{"formula": "cubic RbPbI3", "sg": "Pm-3m", "xc": "revPBE", "compression modulus [GPa]": 13}